TaNiSi (P-62m), neutral vacancy on the Si sublattice (VSi) (next to 3 Ni and 6 Ta), 27-atom cell
functional: DFT-PBEsol
DOS within ~0.4 eV of EF: 0.716 states/eV per atom

AuIn₈Bi₂ (C2/m), (1 0 0) surface plane, 8.5 Å film
functional: DFT-r2SCAN
remark: doubtful: it includes the strain energy of another functional's geometry
surface energy: 0.3 J/m^2

BaSrSI₂ (P1)
functional: HSE06+D3
mean atomic volume: 41 Å^3/atom

magnesium molybdate (C2/c), freestanding sheet, 1 layer
functional: HSE06+D3
cleavage energy: 0.3 J/m^2

AgAl3 (P4/nmm), (100) surface, 7.2 Å film
functional: DFT-r2SCAN
mean nearest-neighbour (NN) spacing: 2.749 Å
slab thickness d between the centres of the outermost atoms: 5.676 Å
minimum atomic pair distance r_min: 2.694 Å

Ti₄PdZn (P4/mmm)
functional: DFT-r2SCAN
calculated band-gap energy: 0.0 eV

vanadium(II) oxide (P4/nmm), (0 0 1) surface plane, 8.9 Å film
functional: DFT-r2SCAN
remark: doubtful: this method may have relaxed the cell to another structure than the given one
DOS within ~0.2 eV of EF: 0.550 states/eV per atom
spin polarization near EF: 80.04 %
largest atomic spin magnetic moment: 2.376 Bohr magnetons

VRh5 (Cmmm), (010) surface, 5.6 Å film
functional: DFT-r2SCAN
mean nearest-neighbour (NN) spacing: 2.583 Å
slab thickness d between the centres of the outermost atoms: 3.523 Å
minimum atomic pair distance r_min: 2.582 Å

W5RuIr4 (P4/mmm), (101) surface, 10.9 Å film
functional: DFT-HSE06
remark: doubtful: it includes the strain energy of another functional's geometry
surface energy: 3.6 J/m^2

CdHg₄STe₄ (Imm2), (1 0 0) surface plane, 6.8 Å film
functional: DFT-r2SCAN
electron affinity χ: 4.1 eV

Hf₂Ge (I4/mcm), Cu-for-Ge substitution (CuGe), 1 in 8
functional: vdW-DF3-opt1
DOS within ~0.4 eV of EF: 0.653 states/eV per atom

CoSn₄ (Ccce), (0 1 0) surface plane, 5.7 Å film
functional: DFT-HSE06
work function φ: 4.2 eV

NbW₃S₆Se₂ (Imm2), Bi-for-Se substitution (BiSe), 1 in 4
functional: DFT (LDA)
remark: doubtful: it includes the strain energy of another functional's geometry
ΔE_sub: 2.2 eV

ScHfP₂ (I4₁/amd)
functional: r2SCAN-L
calculated band-gap energy: 0.0 eV

strontium oxyorthosilicate (P4/ncc), Ga-for-Si substitution (GaSi), 1 in 4
functional: r2SCAN+rVV10
net μ_spin per cell: 1 Bohr magnetons
largest atomic spin magnetic moment: 0.228 Bohr magnetons

Zr3Ir2AuAl3 (P-62m)
functional: r2SCAN+SOC
DOS within ~0.2 eV of EF: 0.258 states/eV per atom